Computed values

| Formula | Symmetry | Case | Method | Remark | Result |
|---|---|---|---|---|---|
| gaseous Ir(PF3)3 | - | name: tris(trifluorophosphine)iridium | ωB97M-V//ωB97X-D3(BJ) | not checked against measurements | IP_vert 8.15 eV; adiabatic ionization energy (AIE) 7.42 eV; EA (vertical) 2.22 eV; adiabatic electron affinity EA_ad 3.25 eV; anion vertical detachment energy 4.22 eV |
| α-quartz SiO2 | P3221 | Pt on Si's site, charge 0, spin 1, about C2 symmetry, nucleus: Si with 4 O at 1.60 to 1.62 Å, 3.3 Å from the atom with the most spin, mean of 2 alike | PBEsol on HSE06 geometries | - | Voronoi spin population of the atom 0.006 electrons |
| LiF(100) slab | - | reaction Li* + CH3CN(g) → Li(CH3CN)* at a top Li atom (originally bonded to 5 F), 1.18 nm^2 surface supercell | RPBE//r²SCAN+rVV10 | not checked against measurements | ligand uptake energy (negative = exothermic) 0.12 eV |
| tetragonal RhSn2 | #140 | crystal structure from r2SCAN | HSE06 + Boltzmann transport with a constant mean free path | the same calculation in r2SCAN missed its lab check | ordinary RH at 295 K (H ∥ a, low-field limit, negative if electron-like) 2.52 ×10⁻¹⁰ m³/C; weak-field ordinary Hall constant at 295 K for a c-axis field (positive if hole-like) 0.965 ×10⁻¹⁰ m³/C; orientationally averaged weak-field ordinary Hall coefficient at 295 K 2.00 ×10⁻¹⁰ m³/C |
| clean 2×1 Si(001) with all top-layer sites occupied by antimony | - | neutral Sb atom on Si's site, periodic surface cell, 2.36 nm² | RPBE//r²SCAN+rVV10 | r2SCAN+rVV10 missed its lab check; includes a rearrangement of the surface | energy of the atom in the third layer under a dimer row relative to the ninth layer 0.12 eV |
| amorphous 3:1:1 indium-gallium-zinc oxide | - | In atom (bonded to 5 O at 2.10 to 2.20 Å), quenched sample no. 3, free of defects | DFT (r2SCAN) | such values missed their lab check, which had only other elements; a learned potential made the glass | ¹¹⁵In quadrupolar coupling constant C_Q 334 MHz; quadrupolar asymmetry parameter ηQ 0.40 |
| m-hafnium(IV) oxide | - | Mn_Hf center, charge -2, spin 5/2, about C1 symmetry, nucleus: O with 2 Hf at 1.96 to 2.05 Å and 1 Mn at 2.09 Å, 2.09 Å from the atom with the most spin | DD-PBE0 on HSE06 geometries | - | Fermi contact hyperfine coupling a_iso of ¹⁷O -8.04 MHz; anisotropic part b of the ¹⁷O hyperfine interaction (A∥ = a_iso + 2b) -1.26 MHz; eQV_zz/h at the ¹⁷O nucleus 0.41 MHz; Voronoi spin population of the atom 0.054 electrons |
| the gas-phase reaction Ge(NEtMe)4 + NH3 → Ge(NH2)(NEtMe)3 + HNEtMe | - | - | transition-state theory on ωB97M-V//PBE0-D3(BJ) | not checked against measurements; the barrier from the reactants' complex may be much higher | common logarithm of the pseudo-unimolecular rate constant in s⁻¹ at 200 °C with the co-reactant at 100 Pa -12.9; common logarithm of the pseudo-unimolecular rate constant in s⁻¹ at 300 °C with the co-reactant at 100 Pa -10.2; common logarithm of the pseudo-unimolecular rate constant in s⁻¹ at 400 °C with the co-reactant at 100 Pa -8.3 |